DFT results

| formula | case | method | remark | lowest unoccupied orbital energy ε_LUMO of the slab relative to E_vac (post-step, any volatile product removed) [eV] |
|---|---|---|---|---|
| H/Si(111) at a coverage of one H on every top-layer Si atom | etch step (*Si)GeHCl2 → *SiH + GeCl2(g) (GeCl2 leaving), 1.15 nm² slab model | HSE06-D3(BJ)//r2SCAN+rVV10 | its k-points omit Γ, so the gap may be too wide | -3.45 |